When La10Si8O3 (P6/mmm) (structure optimized with r2SCAN) is calculated with PBEsol + Boltzmann transport with a constant mean free path (remark: not checked against measurements), the three-axis-averaged transverse orbital Δρ/ρ(0) at Bℓ = 100 T nm (ℓ the mean free path) is 6.4 %, the three-axis-averaged transverse orbital Δρ/ρ(0) at Bℓ = 1000 T nm (ℓ the mean free path) is 120 %, the longitudinal orbital magnetoresistance Δρ/ρ at Bℓ = 100 T nm, averaged over three axes is 3.8 % and the longitudinal orbital magnetoresistance Δρ/ρ at Bℓ = 1000 T nm, averaged over three axes is 43 %. When MgCp2 adsorbed on hydroxylated α-Al2O3(0001), with 15.3 bridging OH per nm² (coverage 0.73 per nm², intact) is calculated with r2SCAN+rVV10 (remark: not checked against measurements; partly dissociated, with a bond stretched by over 18%), the binding energy to the surface (negative if bound) is -0.80 eV. When the gas-phase dissociation InMe(CF3) → InMe + CF3 is calculated with B2GP-PLYP-D3(BJ)//ωB97X-D3(BJ) (remark: not checked against measurements), the bond dissociation energy at 0 K is 1.10 eV. When an added Ru atom in a-SiOCN (11% H) (defect charge -1, E_F at mid-gap, mean over cells (lowest-energy site in each)) is calculated with DD-PBE0 on r2SCAN geometries (remark: not checked against measurements; the glass is a bond-switching model), the solution energy referenced to the isolated Ru atom is -1.47 eV. When the reaction [C4H10O3P]* + Mo(CO)6 → [C4H10O3P]Mo(CO)5* + CO at a full inhibitor layer of butylphosphonic acid (bound by BuPO3H2 → PC4H10O3* + ½ H2; 5.4 per nm²), less one molecule per cell, on clean tungsten (110) surface (A = 1.48 nm² per cell) is calculated with optB88-vdW//r2SCAN+rVV10 (remark: not checked against measurements; a higher saddle may lie on the way; from a constrained structure, not a true saddle; the reference layer relaxed to a lower form), the TS energy relative to separated reactants is 1.11 eV and the ΔE‡ (from the adsorbed state) is 1.82 eV. We ran r2SCAN on As at the Zr position (AsZr) in monoclinic zirconium oxide (P2_1/c) (global-minimum configuration found for each charge state) (remark: not checked against measurements) and found that its trap level E_t − E_v (-/+) is 1.61 eV, its pressure derivative of the (+1/-1) level position above the valence-band maximum is 36 meV/GPa and its pressure derivative of the (+1/-1) level depth below the conduction-band minimum is -35 meV/GPa. We ran r2SCAN+rVV10 on a freestanding (110)-oriented tetragonal HfO2 (P42/nmc) thin film with a thickness of 6 cation layers (atomic oxygen chemisorbed as peroxide, 1 per side in each 26 Å² surface cell, axes of the 3.6 × 3.6 × 5.2 Å cell) (remark: not checked against measurements; it may have no barrier to the lower form; only metastable) and found that its mean bond length in cation plane 1 from each surface, averaged over both sides is 2.115 Å, its mean bond length in cation plane 2 from each surface, averaged over both sides is 2.139 Å and its mean bond length in cation plane 3 from each surface, averaged over both sides is 2.139 Å. When the gas-phase reaction SiMe3(NHEt) → SiHMe3 + HN=CHMe is calculated with transition-state theory on CCSD(T)//PBE0-D3(BJ) (remark: not checked against measurements), the log10 of the high-pressure-limit rate constant in s⁻¹ at 200 °C is -24.3, the log10 of the high-pressure-limit rate constant in s⁻¹ at 300 °C is -17.9 and the log10 of the high-pressure-limit rate constant in s⁻¹ at 400 °C is -13.3.